First-principles data

| crystal | system | functional | remark | result |
|---|---|---|---|---|
| metal-ferroelectric-metal stack of (001)-oriented P4mm PbZr0.5Ti0.5O3 and Au(001) electrodes at zero bias | 16 cation planes thick, ending in (Zr,Ti)O2 below and PbO above, ordered alloy, fcc Au strained to fit the film, abrupt single-domain model, polarized away from the top interface | RPBE on r²SCAN+rVV10 geometries | not checked against measurements; sensitive to the k-mesh | out-of-plane electric field E_film (negative if opposed to the polarization P) -5.0 MV/cm |
| ferroelectric Pca2_1 Hf0.5Zr0.5O2(001) film sandwiched between W(110) electrodes under short-circuit conditions | 8 cation planes, ordered alloy film, bcc W strained in-plane to the film, monodomain with abrupt interfaces, P from cubic fluorite, top electrode's first atomic layer swapped entirely for Ti, up-polarized (toward the top interface) | r²SCAN+rVV10 | not checked against measurements; a band edge is near the Fermi level in r2SCAN+rVV10, so carriers may spill into the film | out-of-plane electric field E_film (negative if opposed to the polarization P) -6.2 MV/cm |
| ferroelectric Pca2_1 Hf0.5Zr0.5O2(001) film sandwiched between Rh(110) electrodes under short-circuit conditions | 8-cation-plane slab with ordered cations, fcc Rh epitaxially strained to the slab, atomically abrupt contacts, no domain walls, zero of polarization at cubic fluorite | RPBE on r²SCAN+rVV10 geometries | not checked against measurements | out-of-plane electric field E_film (negative if opposed to the polarization P) 2.3 MV/cm |
| a shorted capacitor of polar (Pca21) Hf0.5Zr0.5O2 (001) between Mo(110) electrodes | 8 cation planes thick, ordered alloy, bcc Mo strained to fit the film, abrupt single-domain model, polarization counted from cubic fluorite | RPBE on r²SCAN+rVV10 geometries | not checked against measurements | out-of-plane electric field E_film (negative if opposed to the polarization P) -0.4 MV/cm |
| metal-ferroelectric-metal stack of (001)-oriented P4mm PbTiO3 and Cu(001) electrodes at zero bias | film: 16 cation layers, terminations: TiO2 (bottom) and PbO (top), electrodes: fcc Cu strained to the film, model: abrupt single-domain, polarization: up, spontaneously reversed from down | r²SCAN+rVV10 | not checked against measurements; the electrode is strained by up to 8.7%; a band edge is near the Fermi level in r2SCAN+rVV10, so carriers may spill into the film | out-of-plane electric field E_film (negative if opposed to the polarization P) -2.2 MV/cm |
| polar o-phase (Pca21) ZrO2(001) capacitor with SrO-terminated SrVO3(001) top and bottom electrodes shorted together | 8 cation planes, electrodes of cubic perovskite SrVO3 strained to the film lattice, abrupt interfaces and one polar domain, P referenced to centrosymmetric cubic fluorite | RPBE on r²SCAN+rVV10 geometries | not checked against measurements; the electrode is strained by up to 6.3%; sensitive to spin | out-of-plane electric field E_film (negative if opposed to the polarization P) 3.5 MV/cm |
| a shorted capacitor of wurtzite Al0.67Sc0.33N (0001) between Mo(110) electrodes | 8 cation planes thick, ordered alloy with zigzag chains of the rarer cation, bcc Mo strained to fit the film, abrupt single-domain model, with Al in place of the metal of the electrode's first plane at its top interface, polarized toward the top interface | PBEsol on r²SCAN+rVV10 geometries | not checked against measurements; an electrode reconstructed | out-of-plane electric field E_film (negative if opposed to the polarization P) 1.5 MV/cm |
| shorted parallel-plate capacitor made of (0001)-oriented WZ Al0.67Sc0.33N and (111)-oriented, titanium-terminated TiN electrodes | 8 cation planes thick, ordered alloy with zigzag chains of the rarer cation, rock-salt TiN strained to fit the film, single domain, with 1/3 O added for each outermost cation at its top interface, polarized toward the top interface | r²SCAN+rVV10 | not checked against measurements; the electrode is strained by up to 5.6% | out-of-plane electric field E_film (negative if opposed to the polarization P) 5.3 MV/cm |
| ZrB2/o-Hf0.5Zr0.5O2/ZrB2 stack in short circuit ((001)-oriented Pca2_1 film, Zr-terminated (0001) electrodes) | 8 cation layers thick, ordered alloy, AlB2-type ZrB2 strained to match the film, abrupt interfaces, single domain, polarization relative to cubic fluorite | TASK on r²SCAN+rVV10 geometries | not checked against measurements; the film became distorted at an interface | out-of-plane electric field E_film (negative if opposed to the polarization P) -4.6 MV/cm |
| a shorted capacitor of monoclinic (P21/c) Hf0.5Zr0.5O2 (001) between O-ended IrO2(100) electrodes | 8 cation planes thick, ordered alloy, clamped to the polar phase's lattice, twofold axis a along the polar phase's long axis, rutile IrO2 strained to fit the film, abrupt single-domain model | r²SCAN+rVV10 | not checked against measurements | magnitude of the out-of-plane electric field in the film 1.4 MV/cm |
| polar o-phase (Pca21) Hf0.5Zr0.5O2(001) capacitor with SrO-terminated SrVO3(001) top and bottom electrodes shorted together | 8 cation planes thick, ordered alloy, cubic perovskite SrVO3 strained to fit the film, abrupt single-domain model, polarization counted from cubic fluorite | LDA on r²SCAN+rVV10 geometries | not checked against measurements; the electrode is strained by up to 6.8%; sensitive to spin | out-of-plane electric field E_film (negative if opposed to the polarization P) 4.1 MV/cm |
| a shorted capacitor of polar (Pca21) ZrO2 (001) between Mo(110) electrodes | 8 cation planes thick, bcc Mo strained to fit the film, abrupt single-domain model, polarization counted from cubic fluorite | TASK on r²SCAN+rVV10 geometries | not checked against measurements | out-of-plane electric field E_film (negative if opposed to the polarization P) -0.1 MV/cm |
| shorted capacitor of wurtzite Al0.67Sc0.33N (0001) on Pt(111) and under Ti(0001) | 8 cation planes thick, ordered alloy with zigzag chains of the rarer cation, fcc Pt and hcp Ti strained to fit the film, single domain, polarized away from the top interface | r²SCAN+rVV10 | not checked against measurements; an electrode reconstructed; an interface reacted | out-of-plane electric field E_film (negative if opposed to the polarization P) 6.8 MV/cm |
| a shorted capacitor of wurtzite AlN (0001) between Pt(111) electrodes | 8 cation planes thick, fcc Pt strained to fit the film, single domain, with 1/3 O added for each outermost cation at its top interface, polarized toward the top interface | r²SCAN+rVV10 | not checked against measurements; an electrode reconstructed; an interface reacted | out-of-plane electric field E_film (negative if opposed to the polarization P) -7.5 MV/cm |
| shorted parallel-plate capacitor made of (0001)-oriented WZ Al0.86Sc0.14N and (111)-oriented, niobium-terminated NbN electrodes | thickness = 8 cation planes, lower-concentration cation in ordered zigzag chains, misfit strain applied to the rock-salt NbN electrodes, abrupt interfaces and a single domain assumed | LDA on r²SCAN+rVV10 geometries | not checked against measurements | out-of-plane electric field E_film (negative if opposed to the polarization P) 5.0 MV/cm |
| a shorted capacitor of wurtzite Al0.67Sc0.33N (0001) on Al(111) and under Ru(0001) | 8 cation planes thick, ordered alloy with zigzag chains of the rarer cation, fcc Al and hcp Ru strained to fit the film, abrupt single-domain model, polarized away from the top interface | TASK on r²SCAN+rVV10 geometries | not checked against measurements | out-of-plane electric field E_film (negative if opposed to the polarization P) -1.7 MV/cm |
| short-circuited metal-ferroelectric-metal capacitor with (001)-oriented Pca21 Hf0.5Zr0.5O2 and CoAl(110) electrodes | 8 cation layers thick, ordered alloy, CsCl-type CoAl strained to match the film, abrupt interfaces, single domain, polarization relative to cubic fluorite | LDA on r²SCAN+rVV10 geometries | not checked against measurements; the electrode is strained by up to 6.9%; sensitive to spin | out-of-plane electric field E_film (negative if opposed to the polarization P) 6.3 MV/cm |
| a shorted capacitor of wurtzite Al0.67Sc0.33N (0001) between Pd(110) electrodes | 8 cation planes thick, ordered alloy with zigzag chains of the rarer cation, fcc Pd strained to fit the film, abrupt single-domain model | PBEsol on r²SCAN+rVV10 geometries | not checked against measurements; the electrode is strained by up to 5.6%; an electrode reconstructed | out-of-plane electric field E_film (negative if opposed to the polarization P) -4.1 MV/cm |